| Formula | Space group | System | Theory | Remark | Result |
|---|---|---|---|---|---|
| wurtzite GaN | P6_3mc | P_N–P_N, charge +1, spin 1/2, about Cs symmetry, nucleus: Ga with 3 N at 1.92 to 1.93 Å and 1 P at 2.23 Å, 2.23 Å from the atom with the most spin, mean of 2 alike | HSE06 | this charge is never the stable one | ⁶⁹Ga quadrupolar coupling constant C_Q 10.3 MHz; asymmetry of the EFG tensor 0.14; N↑ − N↓ in the atom's Voronoi cell 0.000 electrons; spin-up minus spin-down s occupation in the atom's PAW sphere -0.002 electrons; net p-electron spin within the atom's projector augmented-wave sphere -0.004 electrons; integrated d spin density inside the atomic PAW sphere 0.003 electrons |
| decomposition of SiH3N(CH3)2* to N(CH3)2* + SiH3* on Si-covered Ru/Si-terminated RuSi(110) (CsCl structure type) at 14.4 Si/nm² | - | surface cell area 0.97 nm² | r2SCAN+rVV10//rev-vdW-DF2 | the same calculation in rev-vdW-DF2 missed its lab check on clean surfaces' barriers; the surface itself rearranges | reverse E_a relative to isolated adsorbed products 0.76 eV |